Simulation summary

diamond cubic Si in Fd-3m, C on Si's site next to Sn on Si's site, in its lowest form at each charge by HSE => change in defect formation energy at -1.5% volumetric strain under hydrostatic deformation, charge state 0 -120 meV, change in defect formation energy at +1.5% volumetric strain under hydrostatic deformation, charge state 0 115 meV, formation energy shift for q = 0 under -2% in-plane biaxial strain on (001), energetically preferred orientation -207 meV, formation energy shift for q = 0 under +2% in-plane biaxial strain on (001), energetically preferred orientation 186 meV, change in defect formation energy at -1% strain under uniaxial stress along [110] for charge state 0, most favorable orientation -54 meV, change in defect formation energy at +1% strain under uniaxial stress along [110] for charge state 0, most favorable orientation 38 meV
am-InGaZnO4, O atom (bonded to 2 Ga and 1 Zn; 3.69 Å from the defect) at interstitial H (charge -1; as a hydroxyl; nearest metals Ga at 2.6 Å, Zn at 2.6 Å, Zn at 2.7 Å, In at 3.0 Å and Ga at 3.2 Å) by LAK on r²SCAN geometries (remark: such values missed their lab check; a learned potential made the glass; it may ionize in a larger cell; metals trap two of the electrons, and in HSE06 such forms are almost never as stable as charge +1; includes a lasting rearrangement of the glass) => ¹⁷O quadrupolar coupling constant C_Q 4.57 MHz
a free-standing (001) film of 6 cation layers cut from polar orthorhombic (Pca21) HfO2, polar axis c, 1×2 cell, with 2 × (OH⁻ added on the positive face and H⁺ added on the negative face), doped with 2 Lu for Hf and 1 O vacancy per 52 Å² cell, dopants in the outermost cation layer at the polarization's positive face by LDA on r²SCAN+rVV10 geometries (remark: not checked against measurements; includes a lasting rearrangement of the host) => solution energy (taking up bixbyite Lu2O3 and giving off monoclinic HfO2) -0.061 eV per Lu
free-standing α-Al2O3(01-12) slab (corundum, R-3c) with 6 cation layers, indexed on a 4.8 × 4.8 × 13.0 Å cell, bare by one-shot HSE06 on r²SCAN+rVV10 orbitals and geometries (remark: not checked against measurements; the k-mesh can miss a band edge) => bulk-referenced electron affinity (average of the two surfaces) -0.10 eV